Task: estimate the PBEsol result for the V-Ga compound VGa (Cmcm).
Answer: formation energy from the elements -0.17 eV per atom

Task: estimate the r²SCAN result for the Pt-Co-Al compound Pt₂CoAl₃ (P4/mmm).
Answer: formation energy from the elements -0.82 eV per atom

Q: What does SCAN+rVV10 give for CuScTe₂ (copper scandium telluride) (I-42d) (remark: doubtful: it includes the strain energy of another functional's geometry)?
A: The formation energy from the elements is -0.66 eV per atom.

Task: estimate the SevenNet-0 (machine-learned potential) result for WGe₂ (tungsten germanide) (P6₂22).
Answer: formation energy from the elements 0.01 eV per atom

Task: estimate the r²SCAN result for BeAg₂SiO₄ (I-4).
Answer: formation energy from the elements -1.94 eV per atom

Task: estimate the PET-OMat-S (machine-learned potential) result for Ga₂AlP₂As (Imm2).
Answer: formation energy from the elements -0.45 eV per atom

Q: What does optB88-vdW give for Mg2NiN2 (Fmmm) (remark: doubtful: it includes the strain energy of another functional's geometry)?
A: The formation energy from the elements is -0.73 eV per atom.

Task: estimate the r2SCAN+D3(BJ) result for BeZn3Te4 (P-4m2).
Answer: formation energy from the elements -0.49 eV per atom

Task: estimate the WC result for ordered Sn₀.₈Ge₀.₂Te (I4) (remark: doubtful: it includes the strain energy of another functional's geometry).
Answer: formation energy from the elements -0.27 eV per atom

Q: What does BEEF-vdW give for Sn₄Te₃S₂Se₃ (Cm) (remark: doubtful: it relaxed to a cell whose proportions differ from the given one's by over 8%)?
A: The formation energy from the elements is -0.24 eV per atom.

Q: What does r²SCAN give for TaNiSi (tantalum nickel silicide) (F-43m)?
A: The formation energy from the elements is -0.36 eV per atom.

Q: What does r2SCAN+D3(BJ)-ATM give for MgCd₅S₂Te₄ (P3m1)?
A: The formation energy from the elements is -0.70 eV per atom.

Q: What does WC give for Ga₂B₄As₃Sb₃ (P3m1) (remark: doubtful: it includes the strain energy of another functional's geometry)?
A: The formation energy from the elements is 0.15 eV per atom.

Task: estimate the rMS-RPBEl result for the Ti-In compound TiIn₃ (I4/mmm).
Answer: formation energy from the elements -0.11 eV per atom

Q: What does LDA give for Ni5Al4Si (P4/mmm) (remark: doubtful: it includes the strain energy of another functional's geometry)?
A: The formation energy from the elements is -0.64 eV per atom.

Q: What does r²SCAN give for BeZn3Se2Te2 (Pmm2)?
A: The formation energy from the elements is -0.66 eV per atom.

Task: estimate the PBEsol result for CaCu₂SiO₄ (I-42m).
Answer: formation energy from the elements -1.93 eV per atom

Task: estimate the RPA@r2SCAN result for Hf₃InN₄ (hafnium indium nitride) (Pm-3m).
Answer: formation energy from the elements -1.16 eV per atom

Task: estimate the PBEsol result for HgSnCl₆ (mercury tin chloride) (R-3).
Answer: formation energy from the elements -0.82 eV per atom

Task: estimate the MS-B86bl result for VTaNbC3 (P-3m1).
Answer: formation energy from the elements -0.51 eV per atom

Task: estimate the OFR2 result for ordered Ta₀.₇₅Nb₀.₂₅W (Cmmm) (remark: doubtful: it includes the strain energy of another functional's geometry).
Answer: formation energy from the elements -0.08 eV per atom

Q: What does OFR2 give for the Ca-Pt-Al compound CaPtAl (P4/nmm)?
A: The formation energy from the elements is -0.96 eV per atom.

Task: estimate the RPA@r2SCAN result for W4S6TeSe (Cm).
Answer: formation energy from the elements -0.80 eV per atom

Q: What does optB86b-vdW give for the Ba-Ca-Sr-Mg compound Ba₂Ca₄Sr₃Mg₃ (C2/m) (remark: doubtful: it includes the strain energy of another functional's geometry)?
A: The formation energy from the elements is -0.02 eV per atom.

Task: estimate the r2SCAN+D3(BJ) result for ordered Si₀.₇₅Ge₀.₂₅Cl₂ (Pm).
Answer: formation energy from the elements -1.11 eV per atom

Q: What does r²SCAN give for SnPb₃Ge₂Si₂ (C2)?
A: The formation energy from the elements is 0.23 eV per atom.

Task: estimate the PBEsol result for Al₂Ga₃N₃O₃ (Pmm2).
Answer: formation energy from the elements -1.48 eV per atom

Q: What does PET-OMat-S (machine-learned potential) give for the Ni-Cu compound NiCu₈ (I4/mmm)?
A: The formation energy from the elements is 0.00 eV per atom.

Q: What does r²SCAN give for LiAgPb2Cl6 (R3)?
A: The formation energy from the elements is -1.36 eV per atom.

Q: What does PBEsol give for ordered Nb₀.₅Ta₀.₅B (Pmc2₁)?
A: The formation energy from the elements is -0.86 eV per atom.

Task: estimate the HSE06 result for HfTiAsP (P6₃mc) (remark: doubtful: it includes the strain energy of another functional's geometry).
Answer: formation energy from the elements -1.29 eV per atom

Q: What does PBEsol+D3(BJ) give for In₄AlAs₂Sb₃ (Cm) (remark: doubtful: it includes the strain energy of another functional's geometry)?
A: The formation energy from the elements is -0.04 eV per atom.